Computed values

polar orthorhombic (Pca21) ZrO2 with Ce on 6.25% of the cation sites, (001) film at -1% biaxial strain, one quasi-random Zr30Ce2O64 cell, lowest unconstrained path found for polarization reversal in 32 formula units by HSE06 on r²SCAN+rVV10 geometries (remark: not checked against measurements) => activation barrier for ferroelectric switching 30.3 meV per formula unit
polar orthorhombic (Pca21) ZrO2 with uncompensated vacancies on 4.69% of the O sites, stress-free, Zr32O61 cell, lowest unconstrained path found for polarization reversal in 32 formula units by HSE06 on r²SCAN+rVV10 geometries (remark: not checked against measurements; the saddle is unconfirmed; a path that begins at a vacancy wasn't tried) => activation barrier for ferroelectric switching 38.0 meV per formula unit
polar orthorhombic (Pca21) HfO2 with Ti on 6.25% of the cation sites, (001) film at -2% biaxial strain, one quasi-random Hf30Ti2O64 cell, uniform polarization reversal through the tetragonal structure by r²SCAN+rVV10 (remark: not checked against measurements) => activation barrier for ferroelectric switching 94.5 meV per formula unit, ΔE between final and initial polarization states, E_final − E_initial, with dopants kept on their original sites 2.1 meV per formula unit, ½ΔP on switching, c-axis component 61.6 μC/cm²
Be,O-codoped wurtzite AlN with 2.08% of the cation sites occupied by Be and 2.08% of the anion sites by O, 0 GPa, one Al47BeN47O quasirandom supercell, spatially uniform +P to −P switching through P6_3/mmc by HSE06 on r²SCAN+rVV10 geometries (remark: not checked against measurements) => activation barrier for ferroelectric switching 223.7 meV per formula unit
polar orthorhombic HfO2 (space group Pca2_1) with 12.5% of the cations replaced by Al and 12.5% by Ta, stress-free, single Hf24Al4Ta4O64 special quasirandom structure, collective polarization reversal through the nonpolar tetragonal intermediate by r²SCAN+rVV10 (remark: not checked against measurements; the tetragonal structure is no minimum here, so the path may pass by others) => activation barrier for ferroelectric switching 36.3 meV per formula unit, ΔE between final and initial polarization states, E_final − E_initial, with dopants kept on their original sites -11.7 meV per formula unit, ½ΔP on switching, c-axis component 34.3 μC/cm²
Mg-substituted wurtzite ZnO (33.3% cation-site substitution), (0001) epitaxial film, +1% biaxial strain, alloy modeled by one Zn32Mg16O48 SQS, polarization reversal of 48 formula units along the lowest path found without constraints by LDA (remark: not checked against measurements) => activation barrier for ferroelectric switching 56.4 meV per formula unit
polar orthorhombic (Pca21) ZrO2 with Gd on 6.25% of the cation sites and compensating vacancies on 1.56% of the O sites, (111) film at 0% biaxial strain, one quasi-random Zr30Gd2O63 cell, uniform polarization reversal with the polar and spacer layers swapping roles by LDA (remark: not checked against measurements) => activation barrier for ferroelectric switching 17.5 meV per formula unit, ΔE between final and initial polarization states, E_final − E_initial, with dopants kept on their original sites 8.2 meV per formula unit, ½ΔP on switching, c-axis component 49.5 μC/cm²
polar orthorhombic (Pca21) Hf0.5Zr0.5O2 with Y on 6.25% of the cation sites and compensating vacancies on 1.56% of the O sites, (001) film at 0% biaxial strain, one quasi-random Hf15Zr15Y2O63 cell, lowest unconstrained path found for polarization reversal in 32 formula units by r2SCAN (remark: not checked against measurements; the path passes a structure below both polar states) => activation barrier for ferroelectric switching 33.5 meV per formula unit
Pca2₁ HfO2 with 6.25% Al on cation sites, compensated by vacancies on 1.56% of O sites, (001) epitaxial film, -2% biaxial strain, alloy modeled by one Hf30Al2O63 SQS, polarization reversal of 32 formula units along the lowest path found without constraints by HSE06 on r²SCAN+rVV10 geometries (remark: not checked against measurements; the path passes a structure below both polar states) => activation barrier for ferroelectric switching 38.8 meV per formula unit
polar orthorhombic (Pca21) HfO2 with Sn on 3.12% of the cation sites, stress-free, one quasi-random Hf31SnO64 cell, uniform polarization reversal through the tetragonal structure by LDA (remark: not checked against measurements) => activation barrier for ferroelectric switching 75.7 meV per formula unit, ΔE between final and initial polarization states, E_final − E_initial, with dopants kept on their original sites 0.0 meV per formula unit, ½ΔP on switching, c-axis component 56.2 μC/cm²
Gd-substituted wurtzite Ga0.75Sc0.25N (4.17% cation-site substitution), 0 GPa, one Ga34Sc12Gd2N48 quasirandom supercell, spatially uniform +P to −P switching through P6_3/mmc by LDA (remark: not checked against measurements) => activation barrier for ferroelectric switching 230.5 meV per formula unit, ΔE between final and initial polarization states, E_final − E_initial, with dopants kept on their original sites 4.7 meV per formula unit
polar orthorhombic (Pca21) Hf0.5Zr0.5O2 with Ti on 6.25% of the cation sites, stress-free, one quasi-random Hf15Zr15Ti2O64 cell, uniform polarization reversal through the tetragonal structure by HSE06 on r²SCAN+rVV10 geometries (remark: not checked against measurements) => activation barrier for ferroelectric switching 50.6 meV per formula unit
polar orthorhombic ZrO2 (space group Pca2_1) with 12.5% of the cations replaced by In and 12.5% by Nb, stress-free, single Zr24In4Nb4O64 special quasirandom structure, collective polarization reversal through the nonpolar tetragonal intermediate by LDA (remark: not checked against measurements) => activation barrier for ferroelectric switching 35.8 meV per formula unit, ΔE between final and initial polarization states, E_final − E_initial, with dopants kept on their original sites 0.2 meV per formula unit, ½ΔP on switching, c-axis component 56.2 μC/cm²
polar orthorhombic (Pca21) Hf0.5Zr0.5O2 with La on 6.25% of the cation sites and compensating vacancies on 1.56% of the O sites, (001) film at -3% biaxial strain, one quasi-random Hf15Zr15La2O63 cell, uniform polarization reversal with oxygen crossing the cation planes, through Pbcm by HSE06 on r²SCAN+rVV10 geometries (remark: not checked against measurements) => activation barrier for ferroelectric switching 125.5 meV per formula unit
wurtzite AlN doped with Sc (33.3% of all cation sites), with the dopants restricted to alternating c-planes, stress: 0, cell: Al32Sc16N48, polarization reversal path: lowest found without constraints, formula units switched: 48 by r2SCAN (remark: not checked against measurements) => activation barrier for ferroelectric switching 68.8 meV per formula unit
Ga-substituted wurtzite Al0.67Sc0.33N (8.33% cation-site substitution), (0001) epitaxial film, +3% biaxial strain, alloy modeled by one Al28Sc16Ga4N48 SQS, polarization reversal of 48 formula units along the lowest path found without constraints by r²SCAN+rVV10 (remark: not checked against measurements) => activation barrier for ferroelectric switching 46.1 meV per formula unit